r2SCAN+rVV10 predicts that the (110) facet of CrTaO4 (I41md) (thickness t = 9.3 Å) (remark: doubtful: it includes the strain energy of another functional's geometry) has a specific surface energy of 1.68 J/m2.

DFT-PBE gives N incorporated on the O sublattice (N(O)) (next to 1 Sb) in Cs2BiSbO4 (C2) (25% N-doped) a computed largest eigenvalue gap in the neighborhood of the Fermi level of 1.476 eV and a computed E_LUMO − E_HOMO of 0.059 eV.

DFT-PBEsol gives Au2AgSn (Cmcm) a volume of 18.6 Å3/atom.

DFT-PBEsol predicts that Te incorporated on the Sb sublattice (Te(Sb)) (next to 3 Al and 1 In) in In4AlP3Sb2 (Cm) (1 out of 6) has a substitution energy of 0.16 eV.

DFT (r2SCAN) predicts that the (101) facet of Ca3Cu2O4Cl2 (I4/mmm) (thickness t = 11.4 Å) has a work function Φ of 5.15 eV.

DFT-PBE predicts that the (110) facet of ScAlN2 (P4/mmm) (thickness t = 8.7 Å) has an electron affinity (EA) of 2.24 eV.

DFT-PBEsol predicts that Ru2GaAl (P4/mmm) has a K_0 of 226 GPa.

DFT-PBEsol predicts that the (010) surface of CaCdS2O8 (Amm2) (10.4 Å film) has an ionisation energy of 7.57 eV.

GFN1-xTB (tight binding) gives a neutral interstitial H atom (H(i)) in SiGe7 (Cmm2) (biaxially strained by -1% in the (110) plane, cell of 32 atoms) a computed E_LUMO − E_HOMO of 0.000 eV.

DFT-PBEsol predicts that the (010) facet of MgSiAs2 (Pna21) (thickness t = 12.6 Å) (remark: doubtful: it includes the strain energy of another functional's geometry) has a specific surface energy of 0.58 J/m2.

DFT (r2SCAN) predicts that the (11-20) facet of RuCuAl4 (R-3m) (thickness t = 8.1 Å) has a work function Φ of 4.47 eV.

revPBE predicts that AgPt (P4/mmm) has a volume of 16.8 Å3/atom.